First-principles data

Task: estimate the DFT-r2SCAN result for InNiCoMn [No. 216].
Answer: interband ε2 (0.5 eV) 12, interband ε2 (0.75 eV) 1.7, interband ε2 (1 eV) 3.2, interband ε2 (1.25 eV) 9.4, interband ε2 (1.5 eV) 15 and interband ε2 (2 eV) 18

Q: What does DFT-r2SCAN give for TiZrN2 [No. 141]?
A: The interband ε2 (3 eV) is 2.4 and the interband ε2 (5 eV) is 6.5.

Q: What does DFT-r2SCAN give for AuCaSrBa2 [No. 123]?
A: The interband ε2 (3 eV) is 2.4 and the interband ε2 (5 eV) is 2.5.

Task: estimate the DFT-r2SCAN result for Ga3InCu4La2 [No. 115].
Answer: interband ε2 (0.5 eV) 69, interband ε2 (0.75 eV) 43, interband ε2 (1 eV) 28, interband ε2 (1.25 eV) 22, interband ε2 (1.5 eV) 18 and interband ε2 (2 eV) 14

Q: What does r2SCAN+rVV10 give for Y5TeSe5 [No. 12]?
A: The interband ε2 (3 eV) is 1.5 and the interband ε2 (5 eV) is 7.7.

Q: What does DFT-r2SCAN give for In2ScY2 [No. 71]?
A: The interband ε2 (0.5 eV) is 42, the interband ε2 (0.75 eV) is 26, the interband ε2 (1 eV) is 24, the interband ε2 (1.25 eV) is 22, the interband ε2 (1.5 eV) is 19 and the interband ε2 (2 eV) is 12.

Q: What does DFT-r2SCAN give for Y3C5 [No. 123]?
A: The interband ε2 (0.5 eV) is 8.1, the interband ε2 (0.75 eV) is 13, the interband ε2 (1 eV) is 14, the interband ε2 (1.25 eV) is 13, the interband ε2 (1.5 eV) is 13 and the interband ε2 (2 eV) is 8.1.

Q: What does DFT-r2SCAN give for AuPd8P2 [No. 12]?
A: The interband ε2 (3 eV) is 11 and the interband ε2 (5 eV) is 5.8.

Q: What does DFT-r2SCAN give for ZrSc2B6 [No. 191]?
A: The interband ε2 (0.5 eV) is 36, the interband ε2 (0.75 eV) is 13, the interband ε2 (1 eV) is 5.8, the interband ε2 (1.25 eV) is 2.8, the interband ε2 (1.5 eV) is 1.8 and the interband ε2 (2 eV) is 7.5.

Task: estimate the DFT-r2SCAN result for IrHf2 [No. 227].
Answer: interband ε2 (0.5 eV) 43, interband ε2 (0.75 eV) 33, interband ε2 (1 eV) 40, interband ε2 (1.25 eV) 36, interband ε2 (1.5 eV) 24 and interband ε2 (2 eV) 22

Task: estimate the DFT-r2SCAN result for Ca4Cu3Ag [Pmm2].
Answer: interband ε2 (0.5 eV) 40, interband ε2 (0.75 eV) 41, interband ε2 (1 eV) 27, interband ε2 (1.25 eV) 15, interband ε2 (1.5 eV) 13 and interband ε2 (2 eV) 12

Task: estimate the DFT-r2SCAN result for PdYAsO [No. 129].
Answer: interband ε2 (3 eV) 9.0 and interband ε2 (5 eV) 6.3

Q: What does DFT-r2SCAN give for InAu5Sb [No. 123]?
A: The interband ε2 (0.5 eV) is 158, the interband ε2 (0.75 eV) is 93, the interband ε2 (1 eV) is 44, the interband ε2 (1.25 eV) is 29, the interband ε2 (1.5 eV) is 19 and the interband ε2 (2 eV) is 12.

Task: estimate the DFT-r2SCAN result for YRh2Ge [P63/mmc].
Answer: interband ε2 (3 eV) 10 and interband ε2 (5 eV) 8.5

Task: estimate the DFT-r2SCAN result for Th2CmO6 [No. 164].
Answer: interband ε2 (0.5 eV) 0.92, interband ε2 (0.75 eV) 0.37, interband ε2 (1 eV) 0.62, interband ε2 (1.25 eV) 0.96, interband ε2 (1.5 eV) 1.5 and interband ε2 (2 eV) 1.2

Q: What does DFT-r2SCAN give for Ca2Cu3As4 [Ibam]?
A: The interband ε2 (3 eV) is 11 and the interband ε2 (5 eV) is 8.8.

Q: What does DFT-r2SCAN give for Rh4Mg3La [No. 123]?
A: The interband ε2 (0.5 eV) is 31, the interband ε2 (0.75 eV) is 46, the interband ε2 (1 eV) is 39, the interband ε2 (1.25 eV) is 30, the interband ε2 (1.5 eV) is 25 and the interband ε2 (2 eV) is 18.

Task: estimate the r2SCAN+rVV10 result for Sb3Te [No. 25].
Answer: interband ε2 (0.5 eV) 97, interband ε2 (0.75 eV) 96, interband ε2 (1 eV) 49, interband ε2 (1.25 eV) 62, interband ε2 (1.5 eV) 33 and interband ε2 (2 eV) 17

Q: What does DFT-r2SCAN give for Pt2TiAl [Pmmn]?
A: The interband ε2 (3 eV) is 17 and the interband ε2 (5 eV) is 11.

Q: What does DFT-r2SCAN give for InZn6Ag [No. 25]?
A: The interband ε2 (0.5 eV) is 88, the interband ε2 (0.75 eV) is 51, the interband ε2 (1 eV) is 40, the interband ε2 (1.25 eV) is 57, the interband ε2 (1.5 eV) is 60 and the interband ε2 (2 eV) is 36.

Task: estimate the DFT-r2SCAN result for In9MgY2 [No. 123].
Answer: interband ε2 (3 eV) 9.5 and interband ε2 (5 eV) 3.8

Task: estimate the DFT-r2SCAN result for Ni4Ge3Te [No. 25].
Answer: interband ε2 (0.5 eV) 82, interband ε2 (0.75 eV) 42, interband ε2 (1 eV) 29, interband ε2 (1.25 eV) 25, interband ε2 (1.5 eV) 20 and interband ε2 (2 eV) 16

Task: estimate the r2SCAN+rVV10 result for Ba2IrInN [P4/mmm].
Answer: interband ε2 (3 eV) 6.6 and interband ε2 (5 eV) 4.4

Q: What does DFT-r2SCAN give for AlRu2Y2 [No. 64]?
A: The interband ε2 (0.5 eV) is 50, the interband ε2 (0.75 eV) is 49, the interband ε2 (1 eV) is 39, the interband ε2 (1.25 eV) is 37, the interband ε2 (1.5 eV) is 27 and the interband ε2 (2 eV) is 19.

Task: estimate the DFT-r2SCAN result for Al4Cu4La3 [No. 217].
Answer: interband ε2 (0.5 eV) 47, interband ε2 (0.75 eV) 44, interband ε2 (1 eV) 47, interband ε2 (1.25 eV) 37, interband ε2 (1.5 eV) 25 and interband ε2 (2 eV) 25

Q: What does DFT-r2SCAN give for CrCo5P [P4/mmm]?
A: The interband ε2 (0.5 eV) is 68, the interband ε2 (0.75 eV) is 65, the interband ε2 (1 eV) is 49, the interband ε2 (1.25 eV) is 46, the interband ε2 (1.5 eV) is 39 and the interband ε2 (2 eV) is 36.

Q: What does DFT-r2SCAN give for Al8Mo2W [No. 12]?
A: The interband ε2 (0.5 eV) is 4.6, the interband ε2 (0.75 eV) is 6.6, the interband ε2 (1 eV) is 8.4, the interband ε2 (1.25 eV) is 11, the interband ε2 (1.5 eV) is 13 and the interband ε2 (2 eV) is 17.

Q: What does DFT-r2SCAN give for ZnZr4P [No. 124]?
A: The interband ε2 (0.5 eV) is 78, the interband ε2 (0.75 eV) is 59, the interband ε2 (1 eV) is 38, the interband ε2 (1.25 eV) is 30, the interband ε2 (1.5 eV) is 24 and the interband ε2 (2 eV) is 21.

Q: What does DFT-r2SCAN give for ZnLa2 [No. 139]?
A: The interband ε2 (0.5 eV) is 48, the interband ε2 (0.75 eV) is 43, the interband ε2 (1 eV) is 36, the interband ε2 (1.25 eV) is 32, the interband ε2 (1.5 eV) is 29 and the interband ε2 (2 eV) is 25.

Q: What does DFT-r2SCAN give for Rh6ZnGa5 [Cmmm]?
A: The interband ε2 (0.5 eV) is 11, the interband ε2 (0.75 eV) is 13, the interband ε2 (1 eV) is 19, the interband ε2 (1.25 eV) is 21, the interband ε2 (1.5 eV) is 19 and the interband ε2 (2 eV) is 15.

Q: What does DFT-r2SCAN give for GaZn4Ag8 [No. 12]?
A: The interband ε2 (0.5 eV) is 124, the interband ε2 (0.75 eV) is 42, the interband ε2 (1 eV) is 20, the interband ε2 (1.25 eV) is 14, the interband ε2 (1.5 eV) is 13 and the interband ε2 (2 eV) is 11.

Task: estimate the DFT-r2SCAN result for BaGe5 [Imma].
Answer: interband ε2 (0.5 eV) 21, interband ε2 (0.75 eV) 22, interband ε2 (1 eV) 16, interband ε2 (1.25 eV) 14, interband ε2 (1.5 eV) 22 and interband ε2 (2 eV) 24